- Cu$_{2}$Ni$_{3}$Se$_{8}$ in C2/m: r²SCAN+rVV10 G-modulus 26 GPa, Young's modulus E 70 GPa
- beta-Si3N4 in P63/m, C on N's site: r²SCAN, against HSE06's band edges donor depth below E$_{c}$ 4.83 eV, ionisation energy of the defect's deepest level with respect to the closer band edge 2.64 eV, energy of the defect's acceptor level (E$_{VBM}$ = 0) 2.64 eV, defect capture barrier E$_{b}$ (classical) 1.65 eV, acceptor PL peak energy 2.32 eV
- Mo$_{5}$Ta$_{2}$W$_{5}$ in C2/m: r2SCAN meta-GGA adsorption energy of H$_{2}$O calculated with the r²SCAN functional -0.77 eV, adsorption energy of NH$_{3}$ calculated with the r²SCAN functional -1.09 eV, H$_{2}$O adsorption energy minus NH$_{3}$ adsorption energy with the r2SCAN meta-GGA functional 0.322 eV
- CoHf$_{15}$Ir$_{16}$La$_{8}$ in P$\bar{4}$m2: r2SCAN meta-GGA formation energy -0.85 eV atom⁻¹
- FeMgO$_{12}$P$_{4}$ in C2/c: r²SCAN+U crystal density 3.05 g cm⁻³, ΔE vs. competing phases -3 meV/atom
- Br$_{4}$CdMg in I$\bar{4}$: HSE06 hybrid DFT calculated direct gap E$_{g}$^dir 4.73 eV, crystal density 3.29 g cm⁻³, ΔE vs. competing phases 47 meV/atom
- BaMo$_{6}$S$_{3}$Te$_{3}$ in P$\bar{6}$: r²SCAN+rVV10 net magnetic moment μ 0.00 Bohr magnetons per atom
- BFeTa in P$\bar{6}$2m: r2SCAN meta-GGA atomic volume 10.9 Å3/atom
- WC-type BOs (11$\bar{2}$0) surface: r2SCAN meta-GGA surface energy 3.57 J/m^2
- Ba$_{7}$Ge$_{8}$MgO$_{24}$ in P1: HSE06 hybrid DFT formation energy -2.31 eV atom⁻¹
- KSe$_{8}$V$_{5}$ in Cm: r²SCAN+rVV10 (remark: the magnetic order is undecided) net magnetic moment μ 0.14 Bohr magnetons per atom
- O$_{12}$Rb$_{2}$TiW$_{3}$ in R$\bar{3}$m: an optimally tuned hybrid (PBE-based) optimally tuned α$_{SR}$ 19.8 %, Wannier function spread (tuning orbital) 1.25 Å²
- B$_{3}$O$_{6}$Sc in C2: derived from HSE06, and from the study of self-trapping (r²SCAN, with the carrier's self-interaction removed), with any spin-orbit correction calculated band gap (including any spin-orbit correction) minus the self-trapped hole level depth 3.74 eV
- hexagonal perovskite Ba$_{3}$MgO$_{9}$Ru$_{2}$, neutral V$_{O}$ center, O-rich: r2SCAN meta-GGA E$_{f}$ 3.61 eV
- 1T-Nb2CS2 in P-3m1: r²SCAN+rVV10 net magnetic moment μ 0.00 Bohr magnetons per atom
- AlAsMg$_{2}$N$_{4}$ in P1: r2SCAN meta-GGA formation energy -0.86 eV atom⁻¹
- C$_{2}$TaV$_{2}$ in R$\bar{3}$m: DFT-LDA G-modulus 139 GPa, Young's modulus E 355 GPa
- CeK$_{2}$O$_{3}$ in C2/m: r2SCAN meta-GGA crystal density 4.21 g cm⁻³, ΔE vs. competing phases -122 meV/atom, energy of cohesion 5.01 eV atom⁻¹
- AsTe$_{2}$Zr$_{2}$ in R$\bar{3}$m: vdW-DF3-opt2 net magnetic moment μ 0.00 Bohr magnetons per atom
- MgHg2CdSe4 in I-42m: r²SCAN+rVV10 compression modulus 52 GPa
- AlNZr$_{2}$ in P6$_{3}$/mmc, compare: mixture: BEEF-vdW against the same mixture relaxed again ΔE vs. competing-phase mixture (BEEF-vdW) 40 meV/atom
- NaCa2IO6 in P21/c, (111) surface: band alignment in G0W0 (on r²SCAN's bands) G0W0 ionization potential 9.09 eV, electron affinity χ at the G_0W_0 level 3.14 eV
- Cu$_{3}$Li$_{4}$Mn$_{3}$O$_{16}$Sn$_{2}$ in C2/m, neutral V$_{O}$ center, O-rich: r2SCAN meta-GGA E$_{f}$ 1.62 eV
- AuNb$_{6}$Pt in Pm$\bar{3}$: r2SCAN meta-GGA crystal density 11.25 g cm⁻³, ΔE vs. competing phases 12 meV/atom, energy of cohesion 6.26 eV atom⁻¹, DOS at the Fermi level 1.25 per eV per atom